DFT results

When a (010)-oriented surface of monoclinic GeSi$_{5}$ in P2$_{1}$/m, no. 11 (H-terminated 3.9 Å slab) is calculated with DFT-LDA (remark: doubtful: it includes the strain energy of another functional's geometry), the surface energy γ relative to the bulk crystal and gas-phase H$_{2}$ is 0.128 J m⁻².

When the (001) surface of SnGe3 in Cmcm (8.3 Å film, hydrogen-capped) is calculated with vdW-DF3-opt1 (remark: doubtful: it includes the strain energy of another functional's geometry), the surface energy γ relative to the bulk crystal and gas-phase H$_{2}$ is 0.440 J m⁻².

When a (001)-oriented surface of monoclinic Sn$_{2}$GeSi$_{2}$ in C2/m, no. 12 (H-terminated 11.5 Å slab) is calculated with HSE06 hybrid DFT (remark: doubtful: it includes the strain energy of another functional's geometry), the surface energy γ relative to the bulk crystal and gas-phase H$_{2}$ is 0.687 J m⁻².

We ran revTPSS on a (010)-oriented surface of monoclinic Si in P2$_{1}$/m, no. 11 (H-terminated 11.5 Å slab) (remark: doubtful: it includes the strain energy of another functional's geometry) and found that its surface energy γ relative to the bulk crystal and gas-phase H$_{2}$ is 0.043 J m⁻².